DFT results

TiN(111), with a full layer of O in the places of the next N, and H on one O in three versus methylated amorphous SiO2 (a model of SiOCH), with 2.8 Si-CH3 and 1.4 OH per nm², initial uptake of bis(ethylcyclopentadienyl)ruthenium after the inhibitor bis(dimethylamino)dimethylsilane (100 Pa; a layer with a one-molecule gap in each cell wherever it stays, which leaves SiOCH with none), at 10 Pa precursor by transition-state theory on r2SCAN+rVV10 (no better than guessing on published processes) (remark: this method missed its lab check on sticking probabilities; first steps on ideal surfaces, not a film's selectivity; one patch of a glass that a learned potential made; the slab may have a lower form; this approach missed its lab check on selectivity; uptake on SiOCH may be too high; uptake on oxidised TiN is rough) => base-10 logarithm of the oxidized-TiN-to-SiOCH uptake rate ratio at 250 °C 4.3, base-10 logarithm of the oxidized-TiN-to-SiOCH uptake rate ratio at 350 °C 2.8